DFT results

* alpha-Al2O3 in R-3c, Ga on Al's site, charge -1, spin 1/2, about C3 symmetry, nucleus: Al with 6 O at 1.81 to 1.99 Å, 3.67 Å from the atom with the most spin, mean of 3 alike: r²SCAN on HSE06 geometries (remark: this charge is never the stable one; the isotropic part lacks core polarization) a_iso(²⁷Al) 9.97 MHz, ²⁷Al dipolar hyperfine coupling b (A_∥ = a_iso + 2b) 0.37 MHz
* nitrided SiO2 on the polar faces of 4H-SiC, C atom (bonded to 4 Si at 1.87 to 1.94 Å; 1.4 Å into the 4H-SiC from the interface at the Si face (0001) of 4H-SiC) in a stack: HSE06 ΔSCF (remark: atoms' shifts narrowly missed their lab check; one small model of the interface) carbon 1s binding energy minus its average over the interior of the 4H-SiC 0.05 eV
* gaseous MnOBr2, name: dibromooxomanganese: ωB97X-D3(BJ) Hirshfeld charge q(Mn) 0.45 e, Hirshfeld charge q(O) -0.20 e, q_Hirshfeld per Br atom -0.12 e, spin population (Hirshfeld) of the manganese atom 3.07, spin population (Hirshfeld) of the oxygen atom -0.20, Hirshfeld spin density on each bromine atom 0.07
* surface reaction CH3C(O)O* + O* ⟶ CH2C(O)O* + OH* on the Mo(110) slab: RPBE//rev-vdW-DF2 transition-state energy relative to the separately adsorbed reactants 1.46 eV
* O vacancy close to the o-HfO2(100)/a-SiO2 heterointerface, 0.7 Å into the orthorhombic HfO2 from interface 1, total charge 0, reaction: among the atoms of the O vacancy + H2, a step that breaks O-Si and forms Hf-O and Hf-H: HISS (remark: one path at one site in one model; a more direct path may be much lower; the start was held apart, and is no minimum; a doubtful saddle; no saddle lies above both ends; not checked against measurements) ΔE‡ (forward) 0.00 eV
* addition reaction MoO2I2 + BH3 → MoH(O)(BH2O)I2 in the gas phase: CCSD(T)//ωB97X-D3(BJ) (remark: not checked against measurements; one step's saddle wasn't found in DFT; its basis overbinds saddles with such heavy atoms, so the barrier is probably too low) ΔH_TS (298 K, singlet, step 2 of 2, vs. separated reactants) -53.4 kJ mol⁻¹
* ruthenium in P63/mmc, vacancy-mediated jump of one Si solute atom into an adjacent vacant Ru site, hop length 2.64 Å, hop vector (0.33, 0.67, 0.5) in units of the lattice vectors a, b, c: RPBE (remark: not checked against measurements) saddle-point energy relative to the initial state 0.56 eV
* splitting of surface-bound C2H2 into 2 surface-bound CH fragments on silicon-terminated NiSi2(111): r²SCAN+rVV10//rev-vdW-DF2 (remark: the same calculation in rev-vdW-DF2 missed its lab check; a much lower path may exist) transition-state energy relative to the adsorbed reactant 2.37 eV, TS energy vs. gas-phase reactant 0.25 eV
* cobalt disilicide in Fm-3m, CaF2-type, uniaxial tensile stress along [111] superimposed on a fixed hydrostatic pressure of 8 GPa, other stresses relaxed, stress and strain measured from the pressurized state: PBEsol true tensile stress at 10% strain 15.0 GPa, true tensile stress at 12.5% strain 19.1 GPa, true tensile stress at 15% strain 24.0 GPa, true tensile stress at 17.5% strain 28.3 GPa, true tensile stress at 20% strain 32.0 GPa, true tensile stress at 22.5% strain 35.0 GPa
* unpassivated clean GaN(11-20) surface, reaction GaCl3(g) → GaCl2* + Cl* (dissociative adsorption; GaCl2 goes to the Ga atom and Cl to the N atom) at two bonded surface atoms (bare Ga and bare N), 1.14 nm² surface cell: r²SCAN+rVV10 (remark: its electronic state is in doubt) transition-state Bader charge of the reacting N atom -1.25 e, transition-state Bader charge of the reacting Cl atom -0.34 e
* unsupported (001) nanosheet comprising 4 cationic layers of orthorhombic Pca21-HfO2, [001] polar axis, fluorine replacing oxygen 2 for 1, 2 O replaced per 26 Å² on each face, face polarity from the unrelaxed cut: HSE06 on r²SCAN+rVV10 geometries (remark: not checked against measurements; the film left that phase as it relaxed, and what it became depends on the search; rough, as the bare film leaves this phase) substitution energy per O replaced with 2 F, relative to the clean slab, with HF as reactant and H2O as by-product (negative if exothermic) -2.401 eV
* AlN(10-10) with 1 ML NH2 atop surface Al and 1 ML H atop surface N (one per site), band of the twist of NH2 bonded to Al and Hf (mixed with the bend of NH bonded to three Al; wag of NH2 bonded to Al and Hf; one mode per cell) at the reacting site after the step N-H* + HfCl4 → N-HfCl3* + HCl, cell area 0.9 nm²: HSE06-D3(BJ) (remark: not checked against measurements; the product may have lower forms) IR intensity per cell from the dynamic dipole normal to the surface 24 km/mol
* GaAs in F-43m, ordered alloy with B on 1 of 8 Ga sites, neutral Ga7BAs8 cell of symmetry F-43m, in tension along [111], other stresses relaxed: r2SCAN true tensile stress at 1% strain 1.48 GPa, true tensile stress at 2.5% strain 3.56 GPa, true tensile stress at 5% strain 6.77 GPa, true tensile stress at 7.5% strain 9.34 GPa, true tensile stress at 8.8% strain 9.93 GPa, true tensile stress at 10% strain 9.55 GPa
* 2H-molybdenum diselenide, F in an interstitial position, atoms exchanged with reservoirs of the pure elements: rev-vdW-DF2 with HSE06 band edges (remark: a lower state may be missing; not checked against measurements) ΔH_f (E_F = E_VBM + E_g/2) -1.40 eV, ground-state defect charge for E_F − E_V = E_g/2 -1 e
* Si–N bond cleavage in the silicon nitride cluster model Si(NH2)2(OH)-NHSiH3 by HF with acetic acid in aqueous solution, extra explicit H2O: 3, etchant: 1 mol/L, preassociated, mechanism: associative: B3LYP-D4/C-PCM (remark: this method missed its lab check; probably overstates the barrier, as another protonated group would leave first; a lower path may exist; ωB97M-V's Si-N barriers are far below those from measured etch rates) rise in G at 25 °C evaluated between the same two points as the ωB97M-V barrier 60.4 kJ mol⁻¹
* boron arsenide in F-43m, Sn replacing B at the coherent twin interface with (111) twin plane, rotational twin, q = +1, referenced to the corresponding bulk site on the polar fault's low-energy side: HSE06 on r²SCAN geometries (VASP) (remark: not checked against measurements; uncertain by about 0.005 eV from the potential step across the fault) site energy E_site in hexagonal (ABA) stacking at a distance of 1.1 Å from the central plane of the fault in the anion-face direction -0.124 eV, site energy ΔE in a cubic stacking environment, 1.7 Å from the centre of the planar defect towards the cation-terminated face -0.051 eV
* I⁻ + Mg(NH2)⁺ ion-pair channel of gas-phase MgI(NH2) under electron impact: CCSD(T)//ωB97X-D3(BJ) (remark: not checked against measurements) thermodynamic threshold (T = 0 K) 7.63 eV
* 6-atom Al cluster on the bare, p(2×2)-reconstructed Si(100) surface with buckled dimers, most stable horizontal arrangement: r²SCAN+rVV10 (remark: the flat form isn't level) shortest intracluster Al–Al distance 2.76 Å, shortest adsorbate–Si(surface) distance 2.50 Å, Hirshfeld-partitioned net spin moment on the supported cluster 0.0 μB, cluster/support interaction energy with the isolated cluster kept at its adsorbed geometry (positive for attraction) 13.72 eV
* amorphous InGaZnO4 of low density (5.53 g/cm³), nearest metal to an H on metal at an O vacancy holding two H (charge +2): r²SCAN ΔSCF (remark: not checked against measurements; a learned potential made the glass; some sites include a lasting rearrangement of the glass) Ga 2p XPS BE shift variability between sites where the probed atom is Ga (1 SD, n = 4) 0.27 eV
* a-SiO2 with a surface OH coverage of 4.1 per nm², reaction O-H* + Ru(tmm)(CO)3 → O-Ru(CO)3(tmm·H)* (Ru(tmm)(CO)3 = tricarbonyl(trimethylenemethane)ruthenium) at a full inhibitor layer of butanoic acid (bound by nPrCOOH + OH* → C4H7O2* + H2O; 3.4 per nm²), less one molecule per cell,, 10 Pa gas pressure, 1.45 nm² cell: transition-state theory on optB88-vdW//r²SCAN+rVV10 (remark: not checked against measurements; an unconfirmed saddle; one patch of a glass that a learned potential made; the product can fall back, so it assumes a further step that takes 1 s; the slab has a lower form; with estimated vibrations) lg(r_net / s⁻¹) per site, competing pathways excluded, T = 150 °C -3.9, lg(r_net / s⁻¹) per site, competing pathways excluded, T = 250 °C -5.7, lg(r_net / s⁻¹) per site, competing pathways excluded, T = 350 °C -7.1
* β-Si3N4(0001) with 6.0 NH2 and 6.0 NH per nm², band of the antisymmetric C-H stretch of CH3 bonded to N (2 modes per cell) at the reacting site after the step N-H* + SiMe2(NMe2)2 → N-SiMe2(NMe2)* + HNMe2, 1.5 nm² cell: r²SCAN+rVV10 (remark: the product may have lower forms) average length of the stretching bonds 1.092 Å, Cartesian IFC between the bonded atoms in the bond direction 29.9 eV/Å²
* NiAl(110) (clean surface), N atom (bonded to 2 C and Zr, and to Al of the surface; one of 2 alike) of intact adsorbed Zr(NMe2)4, at a coverage of 1.08/nm²: RPBE ΔSCF on r²SCAN+rVV10 geometries (remark: not checked against measurements) N 1s core-electron binding energy shift ΔCEBE relative to N with 2 C and Zr as bonded neighbours in Zr(NMe2)4 vapour, after adding the work function of the surface without the adsorbate -0.05 eV
* decomposition CH3NC(CH3)NCH2* → CH2NC(CH3)NCH2* + H* over Ni-terminated δ-Ni2Si(100), indexed with b < a < c: harmonic transition-state theory on r²SCAN+rVV10//rev-vdW-DF2 (remark: the same calculation in rev-vdW-DF2 missed its lab check on barriers) log10 of the rate constant of the forward reaction in s⁻¹ at 200 °C 1.6, log10 of the rate constant of the forward reaction in s⁻¹ at 300 °C 3.4, log10 of the rate constant of the forward reaction in s⁻¹ at 400 °C 4.7, log10 of the site-normalized backward rate constant in s⁻¹ at unit coverages, 300 °C 8.5, log10 γ at 300 °C, γ = reaction probability per gas-surface collision 0.0
* an O vacancy in amorphous In-Zn oxide (In:Zn = 1:3), 153-atom sample no. 7: HSE06 (relaxed in HSE06) (remark: a learned potential made the glass; not checked against measurements; corrected for the glass's own relaxation) long-range E_m from the lowest-energy site in the +2 charge state 1.27 eV